TiVGaC [P-3m1] by r2SCAN → mean atomic volume 12.7 Å^3/atom
CaAlO₄B [Ccc2] by r2SCAN → theoretical density 2.61 g/cm^3, formation energy with respect to competing phases 10 meV per atom, crystal binding energy relative to isolated atoms 6.46 eV/atom
GdVO3 [Pnma] by r²SCAN+U → bulk modulus K 194 GPa
rocksalt MgS [Fm3̄m] by r²SCAN+rVV10 → theoretical density 2.68 g/cm^3, formation energy with respect to competing phases -846 meV per atom, crystal binding energy relative to isolated atoms 4.15 eV/atom; vs observed: density = 2.68 g/cm³ (pycnometry), cohesive energy = 739 kJ/mol (heats of formation)
fresnoite-type VBa₂Si₂O₈ by r²SCAN+U → bulk modulus K 90 GPa
Hf₅Te₄ (210) surface [I4/m] by r2SCAN → E_surf 0.69 J/m2
YSbS₄ [P1̄] by r²SCAN+rVV10 → rigidity modulus 13 GPa, modulus of elasticity in tension 33 GPa
FeScGe (112̄0) surface [P6̄2m] by r2SCAN → E_surf 1.63 J/m2
Sn₅Se₆ [C2/m], no spin by r²SCAN+rVV10 → mean atomic volume 29.9 Å^3/atom
K₂GeTe₄ [P2₁/c] by r²SCAN+rVV10 → magnetic moment 0.00 μ_B/atom
InGeSe [R3̄m] by a photovoltaic cell's simulation (drift-diffusion, with HSE06's gap and AMSET on r²SCAN's bands) → PCE under a 638 nm laser 14.8 %, PV cell fill factor under monochromatic laser light at 638 nm 71 %, short-circuit responsivity under a 638 nm laser 490 mA/W, open-circuit voltage under 638 nm laser illumination 0.43 V
TiV2C2 [Immm] by PBEsol+DMFT at 600 K with a fixed double counting, paramagnetic → band gap of the paramagnetic state from DMFT 0.0 eV, DMFT mass renormalization 1.20, Sommerfeld parameter γ per f.u. in dynamical mean-field theory (DMFT) 5.3 mJ/(mol K²), maximum root-mean-square z component of the instantaneous local moment in DMFT 1.76 μ_B, maximum persistent local moment μ_loc (one Cartesian component, paramagnetic DMFT) 0.11 μ_B